Calculated properties

Crystal & Space group & Functional & Result \\
\hline
Zr$_3$Mn$_2$Ga & P4/mmm & r²SCAN & plasma energy 2.48 eV; square root of the mean-square Fermi velocity 2.69 ×10⁵ m/s; ρλ 24.3 ×10⁻¹⁶ Ω m²; ω$_p$,min 1.82 eV; largest principal plasma frequency 2.74 eV; ρλ along the most favorable axis 20.1 ×10⁻¹⁶ Ω m² \\
Na$_3$Zn$_4$F$_{12}$ & Im$\bar{3}$ & r²SCAN & plasma energy 1.74 eV; square root of the mean-square Fermi velocity 2.34 ×10⁵ m/s; ρλ 41.0 ×10⁻¹⁶ Ω m²; spin polarisation of the current -87 % \\
Y$_3$Mg$_2$Au$_4$ & Amm2 & r²SCAN & plasma energy 4.10 eV; square root of the mean-square Fermi velocity 4.75 ×10⁵ m/s; ρλ 15.4 ×10⁻¹⁶ Ω m²; ω$_p$,min 3.54 eV; largest principal plasma frequency 4.70 eV; ρλ along the most favorable axis 10.2 ×10⁻¹⁶ Ω m² \\
CePt2Al2 & P4/nmm & r²SCAN & plasma energy 3.64 eV; square root of the mean-square Fermi velocity 3.56 ×10⁵ m/s; ρλ 14.5 ×10⁻¹⁶ Ω m²; ω$_p$,min 2.14 eV; largest principal plasma frequency 4.20 eV; ρλ along the most favorable axis 11.2 ×10⁻¹⁶ Ω m² \\